Simulation summary

With BLYP, we obtain for TaBiO₅ (space group C2/c) a theoretical electronic band gap of 1.31 eV.
Calculations on Rb₃TlCl₄ (space group I4/mmm) with r²SCAN+SOC yield a theoretical electronic band gap of 3.59 eV.
Calculations on MoSi2-type Ti2Zn (space group I4/mmm) with r²SCAN yield a theoretical electronic band gap of 0.00 eV.
Calculations on Sc₂InGaN₄ (space group Cm) with evGW0@PBEsol yield a theoretical electronic band gap of 2.47 eV.
Calculations on Sr5CaAs4P2 (space group Amm2) with TM yield a theoretical electronic band gap of 0.22 eV.
With HSE, we obtain for Nb₄ZnAlN₂ (space group P6̄m2) a theoretical electronic band gap of 0.00 eV.
Calculations on Ag₂Te₂S (space group C2/m) with HSE yield a theoretical electronic band gap of 0.00 eV.
With LDA, we obtain for Sn₃Ge₂Si₃ (space group P3m1) (pressurized to 1.5 GPa) a theoretical electronic band gap of 0.00 eV.
With TM, we obtain for Heusler MnRu₂Sb a theoretical electronic band gap of 0.00 eV.
With HISS+SOC, we obtain for SrCO₃ (space group C2/m) a theoretical electronic band gap of 7.14 eV.
Calculations on AuCuCoSn (space group P3m1) with LDA yield a theoretical electronic band gap of 0.00 eV.
With HSE12, we obtain for CsLi₂Sb (space group R3̄m) a theoretical electronic band gap of 1.33 eV.
With GGA-PBEsol, we obtain for ZrNi2Si2 (space group I4/mmm) (-1.5% biaxial strain in the (110) plane) a theoretical electronic band gap of 0.00 eV.
With HSE, we obtain for Pt₃Cu₂ (space group R3̄m) a theoretical electronic band gap of 0.00 eV.
With HSE, we obtain for Ti3IrAgIn3 (space group P-6) a theoretical electronic band gap of 0.00 eV.
With GGA-PBEsol, we obtain for CdSnSiO₅ (space group C2/c) a theoretical electronic band gap of 2.34 eV.